Computed values

clean α-Al2O3(0001) surface, ordered monolayer of the sulfonic acid C10H5F17O3S (R-SO3H → RSO3* + H*, R = 1H,1H,2H,2H-perfluorodecyl, H* on a surface anion), Γ = 2.56 molecules nm⁻², 1/cell by rev-vdW-DF2 (remark: not checked against measurements) -> grafting energy per molecule from the vapour onto the ungrafted surface (favourable when negative) -3.39 eV, ΔE_rxn per unit area (vs uncoated surface + gas, negative if exothermic) -8.7 eV/nm²
bare Cu(100) substrate, ordered monolayer of the phosphonic acid C10H6F17O3P (R-PO(OH)2 → RPO3* + H2, R = 1H,1H,2H,2H-perfluorodecyl), Γ = 2.63 molecules nm⁻², 1/cell by r2SCAN+rVV10 on rev-vdW-DF2 geometries (remark: not checked against measurements) -> grafting energy per molecule from the vapour onto the ungrafted surface (favourable when negative) -2.50 eV, work function of the surface without the monolayer 4.66 eV
bare Au(111) substrate, ordered monolayer of the thiol C2H6S (R-SH → RS* + ½ H2, R = ethyl), Γ = 4.58 molecules nm⁻², 1/cell by r2SCAN+rVV10 on rev-vdW-DF2 geometries (remark: not checked against measurements; without the metal adatoms that real thiolates bind; without the herringbone reconstruction) -> grafting energy per molecule from the vapour onto the ungrafted surface (favourable when negative) -0.74 eV
bare anatase TiO2(101), ordered monolayer of the carboxylic acid C12H24O2 (R-COOH → RCOO* + H*, R = undecyl, H* on a surface anion), 3.45 molecules per nm², 2 per cell by rev-vdW-DF2 (remark: not checked against measurements) -> grafting energy per molecule from the vapour onto the ungrafted surface (favourable when negative) -2.08 eV, ΔE_rxn per unit area (vs uncoated surface + gas, negative if exothermic) -7.2 eV/nm²